compound; system; functional; remark; result
polar orthorhombic (Pca21) HfO2 with Sc on 6.25% of the cation sites and W on 3.12% of the cation sites; stress-free, one quasi-random Hf29Sc2WO64 cell, lowest unconstrained path found for polarization reversal in 32 formula units; LDA; not checked against measurements; activation barrier for ferroelectric switching 56.7 meV per formula unit
wurtzite AlN with Ca on 8.33% of the cation sites and Zr on 8.33% of the cation sites; (0001) film at -3% biaxial strain, one quasi-random Al40Ca4Zr4N48 cell, uniform polarization reversal through the layered hexagonal structure; PBEsol; not checked against measurements; "activation barrier for ferroelectric switching 544.7 meV per formula unit; relative energy of the reversed state (initial state = 0, dopants not redistributed) 17.5 meV per formula unit; spontaneous polarization Ps (half the switched charge along c) 137.7 μC/cm2"
wurtzite ZnO with 25% Li and 25% Ga on the cation sublattice; zero stress, single Zn₂₄Li₁₂Ga₁₂O₄₈ SQS, homogeneous polarization switching via the nonpolar h-BN-like phase; HSE06 on r²SCAN+rVV10 geometries; not checked against measurements; activation barrier for ferroelectric switching 88.4 meV per formula unit
polar Pca2₁ HfO₂ with cation-site fractions of 6.25% Y and 6.25% V; σ = 0, Hf₂₈Y₂V₂O₆₄ SQS (one configuration), homogeneous P reversal through Pbcm, O anions traversing the metal planes; HSE06 on r²SCAN+rVV10 geometries; not checked against measurements; activation barrier for ferroelectric switching 169.5 meV per formula unit